Simulation summary

YbRb$_2$Cl$_4$ in #139 | PET-OMat-S (machine-learned potential) | VRH shear modulus G 5.89 GPa | E$_{Hill}$ 15.99 GPa | stiffness matrix element C11 46.82 GPa | stiffness matrix element C12 5.70 GPa | stiffness matrix element C13 8.42 GPa | stiffness matrix element C33 31.17 GPa
BiAg$_3$Se$_4$ in #215 | PET-OMAD-S (machine-learned potential) | VRH shear modulus G 7.16 GPa | E$_{Hill}$ 20.54 GPa | stiffness matrix element C11 58.40 GPa | stiffness matrix element C12 49.69 GPa | stiffness matrix element C44 9.99 GPa | Poisson's ratio (Voigt–Reuss–Hill average) 0.435
K$_3$HF$_2$ in #164 | LDA | VRH shear modulus G 17.78 GPa | E$_{Hill}$ 45.08 GPa | stiffness matrix element C11 55.26 GPa | stiffness matrix element C12 18.07 GPa | stiffness matrix element C13 23.96 GPa
SrRaSeTe in #160 | PET-MAD-S 1.6 (machine-learned potential) | VRH shear modulus G 17.81 GPa | E$_{Hill}$ 45.40 GPa | stiffness matrix element C11 56.64 GPa | stiffness matrix element C12 19.00 GPa | stiffness matrix element C13 25.38 GPa | stiffness matrix element C33 49.77 GPa
Pd7Hg in Fm-3m | GFN1-xTB (tight binding) | VRH shear modulus G 18.05 GPa | E$_{Hill}$ 51.65 GPa | stiffness matrix element C11 136.5 GPa | stiffness matrix element C12 117.4 GPa | stiffness matrix element C44 27.63 GPa | Poisson's ratio (Voigt–Reuss–Hill average) 0.430
Si$_2$CSn in #42 | PET-OMAD-S (machine-learned potential) | VRH shear modulus G 49.54 GPa | E$_{Hill}$ 127.8 GPa | Poisson's ratio (Voigt–Reuss–Hill average) 0.290 | polycrystalline longitudinal sound velocity 6.315 km s⁻¹ | polycrystalline transverse sound velocity 3.434 km s⁻¹ | elastic-constant Debye temperature T$_D$ 431.5 K
HfNb2N in P4/nmm | MACE-MPA-0 (machine-learned potential) | VRH shear modulus G 45.22 GPa | E$_{Hill}$ 126.7 GPa | stiffness matrix element C11 320.2 GPa | stiffness matrix element C12 166.6 GPa | stiffness matrix element C13 152.9 GPa | stiffness matrix element C33 326.0 GPa
SnAl$_3$Ba$_2$ in #25 | PET-OMat-S (machine-learned potential) | VRH shear modulus G 27.57 GPa | E$_{Hill}$ 65.89 GPa | Poisson's ratio (Voigt–Reuss–Hill average) 0.195 | polycrystalline longitudinal sound velocity 4.232 km s⁻¹ | polycrystalline transverse sound velocity 2.605 km s⁻¹ | elastic-constant Debye temperature T$_D$ 268.7 K
CdCu$_2$GeS$_2$Se$_2$ in #5 | PET-OMAD-S (machine-learned potential) | VRH shear modulus G 24.67 GPa | E$_{Hill}$ 66.19 GPa | Poisson's ratio (Voigt–Reuss–Hill average) 0.342 | polycrystalline longitudinal sound velocity 4.394 km s⁻¹ | polycrystalline transverse sound velocity 2.156 km s⁻¹ | elastic-constant Debye temperature T$_D$ 261.7 K
Rh$_3$Mg$_3$Ge in #166 | PET-MAD-S 1.6 (machine-learned potential) | VRH shear modulus G 63.17 GPa | E$_{Hill}$ 160.3 GPa | stiffness matrix element C11 211.5 GPa | stiffness matrix element C12 79.66 GPa | stiffness matrix element C13 71.92 GPa | stiffness matrix element C33 174.6 GPa
Cd$_6$Se$_3$STe$_2$ in #5 | SevenNet-l3i5+D3(BJ) (machine-learned potential) | VRH shear modulus G 11.86 GPa | E$_{Hill}$ 32.82 GPa | highest Γ-point phonon frequency of the simulation cell 251.3 1/cm | mixing energy relative to Cd$_3$Se$_2$Te and Cd$_3$S$_2$Te in the I-4m2 structure 0.238 meV per atom | Poisson's ratio (Voigt–Reuss–Hill average) 0.384 | polycrystalline longitudinal sound velocity 3.366 km s⁻¹
Nb3V3C5N in P4/mmm | MACE-MPA-0 (machine-learned potential) | VRH shear modulus G 157.0 GPa | E$_{Hill}$ 398.3 GPa | stiffness matrix element C11 499.4 GPa | stiffness matrix element C12 256.9 GPa | stiffness matrix element C13 126.9 GPa | stiffness matrix element C33 565.2 GPa
MgPb2S3 in Immm | MACE-MPA-0 (machine-learned potential) | VRH shear modulus G 15.61 GPa | E$_{Hill}$ 42.65 GPa | Poisson's ratio (Voigt–Reuss–Hill average) 0.366 | polycrystalline longitudinal sound velocity 3.464 km s⁻¹ | polycrystalline transverse sound velocity 1.594 km s⁻¹ | elastic-constant Debye temperature T$_D$ 185.1 K
Al$_2$Li$_2$SSe$_3$ in #5 | PET-OMAD-S (machine-learned potential) | VRH shear modulus G 17.86 GPa | E$_{Hill}$ 46.66 GPa | Poisson's ratio (Voigt–Reuss–Hill average) 0.306 | polycrystalline longitudinal sound velocity 4.486 km s⁻¹ | polycrystalline transverse sound velocity 2.371 km s⁻¹ | elastic-constant Debye temperature T$_D$ 281.6 K
ZrTaAg in P4/nmm | PET-OMAD-S (machine-learned potential) | VRH shear modulus G 45.85 GPa | E$_{Hill}$ 122.9 GPa | stiffness matrix element C11 163.5 GPa | stiffness matrix element C12 115.0 GPa | stiffness matrix element C13 105.0 GPa | stiffness matrix element C33 175.6 GPa
SrGaP in P3m1 | PBEsol | VRH shear modulus G 28.91 GPa | E$_{Hill}$ 72.04 GPa | stiffness matrix element C11 93.70 GPa | stiffness matrix element C12 26.93 GPa | stiffness matrix element C13 32.68 GPa | stiffness matrix element C33 60.14 GPa
Pb$_2$C in #119 | MACE-MPA-0 (machine-learned potential) (remark: doubtful: the cell is unstable against strain in DFT) | VRH shear modulus G 6.50 GPa | E$_{Hill}$ 18.37 GPa | stiffness matrix element C11 67.33 GPa | stiffness matrix element C12 16.42 GPa | stiffness matrix element C13 26.28 GPa | stiffness matrix element C33 49.07 GPa
Ga$_2$Te$_2$Se in #109 | PET-OMat-S (machine-learned potential) (remark: doubtful: the cell is unstable against strain in DFT) | VRH shear modulus G 12.98 GPa | E$_{Hill}$ 32.15 GPa | stiffness matrix element C11 53.96 GPa | stiffness matrix element C12 10.23 GPa | stiffness matrix element C13 7.32 GPa | stiffness matrix element C33 32.48 GPa
SrAgIn2Ge in I4mm | SevenNet-l3i5 (machine-learned potential) | VRH shear modulus G 9.36 GPa | E$_{Hill}$ 26.24 GPa | stiffness matrix element C11 54.12 GPa | stiffness matrix element C12 36.35 GPa | stiffness matrix element C13 38.64 GPa | stiffness matrix element C33 70.17 GPa
Ni$_2$Mo$_3$ in #12 | EAM (force field) | VRH shear modulus G 76.07 GPa | E$_{Hill}$ 196.6 GPa | Poisson's ratio (Voigt–Reuss–Hill average) 0.292 | polycrystalline longitudinal sound velocity 5.246 km s⁻¹ | polycrystalline transverse sound velocity 2.844 km s⁻¹ | elastic-constant Debye temperature T$_D$ 389.2 K
Cs$_2$AsOF$_5$ in #107 | PBEsol | VRH shear modulus G 6.28 GPa | E$_{Hill}$ 16.76 GPa | stiffness matrix element C11 25.21 GPa | stiffness matrix element C12 12.59 GPa | stiffness matrix element C13 12.79 GPa
monoclinic silver carbonate, at 8 GPa | r2SCAN | VRH shear modulus G 25.20 GPa | E$_{Hill}$ 70.71 GPa | Poisson's ratio (Voigt–Reuss–Hill average) 0.403 | polycrystalline longitudinal sound velocity 4.768 km s⁻¹ | polycrystalline transverse sound velocity 1.924 km s⁻¹
Pb$_3$S$_2$I$_2$ in #12 | PET-MAD-S 1.6 (machine-learned potential) | VRH shear modulus G 9.10 GPa | E$_{Hill}$ 23.53 GPa | Poisson's ratio (Voigt–Reuss–Hill average) 0.292 | polycrystalline longitudinal sound velocity 2.233 km s⁻¹ | polycrystalline transverse sound velocity 1.209 km s⁻¹ | elastic-constant Debye temperature T$_D$ 121.9 K
CaRhP in I41md | MACE-MPA-0 (machine-learned potential) | VRH shear modulus G 31.07 GPa | E$_{Hill}$ 83.93 GPa | stiffness matrix element C11 126.8 GPa | stiffness matrix element C12 58.76 GPa | stiffness matrix element C13 82.53 GPa | stiffness matrix element C33 159.8 GPa